Calculated properties

Formula	Symmetry	Functional	Remark	Volume [Å³ per atom]
CdSn2O3	P21/m	rev-vdW-DF2	doubtful: two programs disagree under rev-vdW-DF2	17.8